First-principles data

At the r²SCAN level, a Zr–N defect pair (Zr_{Ga}–N_{O}) in β-gallium(III) oxide (most stable configuration of each charge state) (remark: not checked against measurements) shows a relaxation volume of the defect with charge 0 of 11.0 Å^3, a formation energy sensitivity to equibiaxial tensile strain in the (001) plane for the defect with charge 0, ∂E_form/∂ε of -187 meV/% and a formation energy change per unit tensile strain under [100] uniaxial stress, defect charge 0 of -44 meV/%.
According to LC-ωPBE-D3(BJ)/SMD//B3LYP-D4 with no outer waters, the aqueous conversion of [Ce(C2HO4)(H2O)8]³⁺ (capped square antiprismatic, singlet, ligand bound by 1 carboxyl O, protonated at carboxyl O) to [Ce(C2HO4)(H2O)6]³⁺ (square antiprismatic, singlet, ligand bound by 2 carboxyl O, protonated at carboxyl O) (balanced by liquid water; ligand, in any protonation state: oxalate) (remark: not checked against measurements) has a standard ΔG at 25 °C of -23.8 kJ/mol.
According to r²SCAN+rVV10, the etch step (*Ge)2(*GeH)Ge(SH) + HF(g) + HF(g) → (*Ge)(*GeH)GeF(SH) + *GeH + HF(g) (HF breaking the Ge-Ge back bond, with a second HF as the proton's relay) on Ge(100)-(2×1) with mixed SH/H termination, one SH and one H on every dimer, all SH on a common side of the row (site Ge starting with bonds to S at 2.26 Å and to Ge at 2.45, 2.46, 2.50 Å, 1.28 nm² cell) has a ΔZPE of activation from the adsorbed state of -0.16 eV, a ZPE(TS) − ZPE(separated reactants) of -0.04 eV, a ZPE correction to the coadsorption energy of the two reactant molecules before reaction of 0.13 eV and a ΔZPE of reaction (separated reactants → separated products) of 0.00 eV.
According to HSE06, a Ge dangling bond (backed by three Ge) near the interface of HfO2 on Ge(001) (0.7 Å into the Ge from interface 2, the lower (001) face of Ge against HfO2, total charge 0, reaction: Ge-H + H2O → Ge-OH + H2) (remark: one path at one site in one model; may include a change elsewhere in the stack; not checked against measurements) has a ΔE_IS relative to a lone neutral passivated DB and H2O gas of -0.14 eV, an energy of the activated complex (ref. charge-neutral passivated site alone and free H2O) of 1.38 eV and a final-state energy relative to the isolated neutral passivated site and gas-phase H2O of -0.28 eV.
At the harmonic transition-state theory on r²SCAN+rVV10//rev-vdW-DF2 level, bond cleavage in HCOOH* to yield HCOO* and H* on Ir(111) with an acetylacetonate adlayer of 1.9 ligands nm⁻² (1.61 nm² cell, acac: acetylacetonate) (remark: the same calculation in rev-vdW-DF2 missed its lab check on clean surfaces' barriers) shows a log10(k_f/s⁻¹) at 200 °C of 9.7, a log10(k_f/s⁻¹) at 300 °C of 10.3, a log10(k_f/s⁻¹) at 400 °C of 10.7 and a base-10 logarithm of the per-site reverse rate constant in s⁻¹ at 300 °C and unit coverages of 3.2.
According to G0W0@r²SCAN + r²SCAN relaxation energies, Ti on the Al site (Ti_{Al}) in ordered In0.25Al0.75As (P-43m) (chemically ordered alloy) (remark: less sure for a partly filled d or f shell; not converged with the cell's size; not checked against measurements) has a trap level E_t − E_v (+1/0) of 1.08 eV.
According to r²SCAN, lithium tantalate (R3c) (LiNbO3 prototype, isotropic in-plane tensile strain in (0001), out-of-plane dimension relaxed) has a length of the most stretched Li–O bond at 0% biaxial strain of 2.034 Å, a length of the most stretched Li–O bond at 0.8% biaxial strain of 2.060 Å, a length of the most stretched Li–O bond at 2% biaxial strain of 2.099 Å, a length of the most stretched Li–O bond at 4% biaxial strain of 2.180 Å and a length of the most stretched Li–O bond at 6% biaxial strain of 2.283 Å.
At the r²SCAN with half a core hole level, an O atom (neighbours Ga at 1.83 Å (which has 4 O), Ga at 1.84 Å (4 O), Zn at 2.00 Å (4 O)) in amorphous Ga-Zn mixed oxide with a molar Ga-to-Zn ratio of 5:1 (pristine structure from quench run 5, 1 eV line broadening, absolute energy scale set by the measured peak of ZnO) (remark: such values missed their lab check; a learned potential made the glass) shows an O K-edge XANES onset energy at σ = 0.25 Mb of 532.94 eV, a center of mass of the O K-edge XAS spectrum between 528 and 548 eV of 538.92 eV, a position of the 1st of 3 absorption peaks at the O K edge of 535.7 eV, an O K-edge absorption peak energy (2nd of 3 peaks) of 537.3 eV and an O K-edge photoabsorption peak location (no. 3 of 3) of 539.0 eV.
According to r²SCAN, a Si–N defect pair (Si_{C}–N_{C}) in 4H-silicon carbide (4H host, defect with charge -1 and Cs point-group symmetry) (remark: the structure may be metastable in r2SCAN; may depend on the cell's size and k-points) has an average N–Si bond length over 2 bonds to the defect N of 1.781 Å and a net spin magnetic moment of 0 μB.
At the HSE06 level, N replacing O near the interface of an amorphous HfO2 layer on amorphous InGaZn4O7 (distance to interface 2 = 5.5 Å, in a-HfO2, Hf coordination number 4) (remark: one site in one model) shows a net spin moment of the cell at charge +4 of 1 μB, a length of the shortest bond formed by the N atom, with O, charge state +4 of 1.309 Å, an IAO charge of the N atom, charge state +4 of 0.07 e and a highest Hirshfeld atomic spin density, on N, q = +4 of 0.55 μB.
At the RPBE on r²SCAN+rVV10 geometries level, single Zn atom on free-standing monolayer 1H-MoTe2 with one Te of the top layer substituted by O (remark: the same calculation in r2SCAN+rVV10 missed its lab check) shows a binding energy at the most stable site, relative to the free atom (positive = bound) of -0.14 eV, an E_TS − E_free atom for penetration through the sheet of 2.78 eV, a relative energy of the deepest site (zero: adatom on pristine sheet) of 0.01 eV and a ΔE_TS for passing through the sheet (ref. adatom on pristine sheet) of 2.65 eV.
At the PBEsol on r²SCAN geometries level, Y on the Al site (Y_{Al}) in vanadium aluminum carbide (P63/mmc) (remark: not checked against measurements) shows a heat of solution of yttrium (references: bulk Y and bulk Al) of 2.13 eV.
According to RPBE//rev-vdW-DF2, the loss of one H atom from adsorbed Rh(CH2CHCH2)3 to the Rh(211) surface, leaving Rh(CH2CHCH2)2(CH2CHCH)* and H*, at a CO precoverage of 7.3 per nm² (A = 1.78 nm²) (remark: the barrier may be too high, as the path starts above the reactants' lowest state; any barrier to entering the layer is left out) has an E_TS relative to the gas-phase reactant of 2.90 eV.
According to r²SCAN ΔSCF on r²SCAN+rVV10 geometries, an F atom (bonded to Ga and In of the surface) of reacted NF3 (split into F2N (on As) and F (on Ga and In)) on clean (110)-oriented In0.5Ga0.5As surface (coverage 0.69 × 10¹⁴ cm⁻²) (remark: not checked against measurements; the alloy is an ordered stand-in; other products may be lower) has a F 1s binding energy shift relative to F bonded to N in gas-phase NF3 of -5.51 eV, an initial-state contribution to the F 1s core-level shift relative to F bonded to N in gas-phase NF3 of -2.59 eV and a screening contribution to the F 1s binding energy shift with respect to F bound to N in gaseous NF3 of -2.92 eV.
According to HISS, a substitutional O atom (O_{C}) in cubic diamond (carbon) (total magnetic moment 1 μB for q = -1 and 0 μB for q = -2) (remark: this method missed its lab check) has a trap level E_t − E_v (−1/−2) of 5.71 eV and a trap depth E_c − E_t (−1/−2) of 0.31 eV.
At the PBEsol on HSE06 geometries level, Ga on Zr's site next to Nb on Zr's site in monoclinic ZrO2 (P21/c) (charge +1, spin 1/2, about C1 symmetry, nucleus: O with 3 Zr at 2.04 to 2.20 Å, 2.73 Å from the atom with the most spin) (remark: a lower, rearranged state exists) shows a ¹⁷O A_iso of -7.05 MHz, a ¹⁷O anisotropic HFCC A_aniso (A∥ = A_iso + 2A_aniso) of -13.2 MHz and a N↑ − N↓ in the atom's Voronoi cell of 0.084 electrons.
According to HSE06-D3(BJ) on r²SCAN+rVV10 geometries, a parallel bilayer of GaSe-type GaTe in AbbA AbbA stacking (site order: bottom to top, uppercase = anion) (remark: not checked against measurements; sensitive to the layer spacing, which this method didn't relax) has a relative energy with respect to AbbA BccB stacking of 146.70 meV per unit cell.
According to ωB97M-V//ωB97X-D3(BJ), gas-phase ligand exchange between Hf(CH3)I3 and Al(CH3)3 to form Hf(CH3)2I2 and Al(CH3)2I (remark: not checked against measurements) has a H(products) − H(reactants) at 298 K of 18.5 kJ/mol, a reaction free energy ΔG at 100 °C and 1 bar of 10.2 kJ/mol, a reaction free energy ΔG at 200 °C and 1 bar of 7.6 kJ/mol, a reaction free energy ΔG at 300 °C and 1 bar of 4.9 kJ/mol and a reaction free energy ΔG at 400 °C and 1 bar of 2.2 kJ/mol.
At the r²SCAN level, a Zn atom (bonded to 4 O at 1.88 to 2.06 Å) in non-crystalline In–Ga–Zn oxide with [In]:[Ga]:[Zn] = 1:3:6 (pristine structure from quench run 8) (remark: such values missed their lab check; a learned potential made the glass; the sign means little, as η is near 1) shows a ⁶⁷Zn quadrupole coupling constant (C_Q) of 24.1 MHz and a quadrupolar asymmetry parameter η_Q of 0.91.
According to r²SCAN+rVV10, the band of the less bonded S-H stretch of hydrogen-bonded SH2 bonded to Zn (the lower in wavenumber of 2 such; one mode per cell) at the reacting site after the step S-H* + SiMe3(NMe2) → S-SiMe3* + HNMe2 on one-third dissociated H2S monolayer on zinc-blende ZnS(110) (one molecule per surface Zn, fragments SH and H) (simulation cell of 1.2 nm²) (remark: not checked against measurements; the product may have lower forms) has an out-of-plane IR intensity per cell of 23 km/mol.
According to ωB97M(2) with measured sublimation enthalpies and rev-vdW-DF2's formation energy of the solid, the reaction Ni(tmeda)Cl2(g) + 10/3 SiH2I2(g) → NiSi(s) + tmeda(g) + 5/3 SiI4(g) + 2/3 SiHCl3(g) + 3 H2(g) (tmeda: tetramethylethylenediamine) (remark: the same calculation in ωB97M-V missed its lab check) has a ΔH_298K for the reaction of -1.31 eV.
According to LC-ωPBE-D3(BJ)/SMD//B3LYP-D4, the H3PO4-assisted hydrolysis of the Si–Si bond in the silicon cluster model SiH(SiH3)F-SiH3 in aqueous solution (plus 3 explicit H2O, etchant conc. 1 M, proceeding associatively) (remark: this method missed its lab check) has an activation free energy at 25 °C (largest rise from the reactants or any earlier minimum) of 115.9 kJ/mol and a log10 of the Eyring rate constant per bond (s⁻¹) at 25 °C and 1 M etchant of -7.5.
According to rev-vdW-DF2, Al(C2H5)Br* dissociation to Al(C2H5)* + Br* on the (110) face of Al-terminated D0₂₃ (ZrAl3-type) ZrAl3 (remark: this method missed its lab check) has a barrier height from the adsorbed reactant to the transition state of 0.07 eV.
According to HSE06, a P–Al defect pair (P_{Si}–Al_{Si}) in zircon-type hafnium orthosilicate (charge -1, spin 1/2, about C1 symmetry, nucleus: Hf with 8 O at 2.10 to 2.27 Å, 3.49 Å from the atom with the most spin) (remark: this charge is never the stable one) has a N↑ − N↓ in the atom's Voronoi cell of 0.008 electrons and a d-orbital spin population in the atom's PAW sphere of 0.008 electrons.
According to HSE06-D3(BJ)//r²SCAN+rVV10, the reaction Sb(CH3)3(g) → Sb(CH3)2* + CH3* (dissociative adsorption) at the two atoms of one dimer (bare Si and bare Si) on otherwise H-terminated Si(001)-(2×1) (simulation cell of area 2.36 nm²) (remark: r2SCAN+rVV10 missed its lab check on barriers) has an intrinsic activation energy (adsorbed state to transition state) of 1.51 eV, a relative energy of the TS (separated reactants = 0) of -0.23 eV and a barrier ΔE‡ to the back reaction of 3.03 eV.
At the r²SCAN+rVV10 level, o-ZrO2 (Pca2_1) anion-doped with Se on 3.12% of the anion sublattice (σ = 0, Zr32O62Se2 supercell) shows a volume per cation site of 34.61 Å^3 and a mean displacement of the anions along the polar axis from the cubic fluorite positions of 0.346 Å.
At the r²SCAN level, a Si–Si defect pair (Si_{Ge}–Si_{Ge}) in alpha-quartz germania (P3121) (charge 0, C1 symmetry, local vibrational mode: the 6th highest of 16) (remark: its lab check passed, but had no case like this; may lie within the host's longitudinal optical band) shows a ν_harm of 1015 cm-1 and a harmonic frequency with ³⁰Si replacing ²⁸Si at both Si sites of the defect of 1009 cm-1.
At the PBEsol level, the band of the antisymmetric C-H stretch of CH3 bonded to N (the higher in wavenumber of 2 such; one mode per cell) at the reacting site after the step SiMe3(NMe2) → SiMe3* + NMe2* on pristine hexagonal La2O3(0001) (simulation cell of 1.2 nm²) (remark: not checked against measurements; the product may have lower forms; rough, from few k-points) shows an infrared intensity per cell, sum of the two in-plane polarizations of 54 km/mol.
According to r²SCAN ΔSCF, Cl on O's site next to Cl on O's site in Cu2O (Pn-3m) (charge 0, atom: Cl with 6 Cu at 2.33 to 2.75 Å and 1 O at 2.84 Å, part of the defect) (remark: such values missed their lab check, which had only other elements) has an initial-state contribution to the Cl 2p core-level shift relative to substitutional Cl on the O site in charge state +1 of -3.04 eV.
According to rev-vdW-DF2 with HSE06 band edges, Pd at an interstitial site (Pd_{i}) in bromellite (beryllia) (atoms exchanged with reservoirs of the pure elements) (remark: a lower state may be missing; not checked against measurements) has a defect formation energy E^f for a mid-gap Fermi level of 10.86 eV and a thermodynamically stable charge state at E_F = E_VBM + E_g/2 of 0.00 e.
At the HSE06 on r²SCAN geometries level, an O atom (bonded to 1 In, 1 Ga and 2 Zn; 2.68 Å from the defect) at an O vacancy holding one H (charge -1; as H on metal; the missing O was bonded to 3 Ga; nearest metals Ga at 1.7 Å, Ga at 2.0 Å, Ga at 2.2 Å, Ga at 3.0 Å and Zn at 3.3 Å) in a-InGaZnO4 model prepared by cooling at 3 K/ps (remark: such values missed their lab check; a learned potential made the glass; metals trap two of the electrons, and in HSE06 such forms are almost never as stable as charge +1) shows a ¹⁷O quadrupole coupling constant (C_Q) of -2.30 MHz.
According to HSE06 on r²SCAN geometries, an O atom (bonded to 2 Ga and 1 Zn at 1.83 to 1.94 Å) in amorphous Ga-Zn oxide (Ga:Zn = 1:1) (defect-free, quenched sample 4) (remark: such values missed their lab check; a learned potential made the glass) has a ¹⁷O quadrupole coupling constant (C_Q) of 5.19 MHz.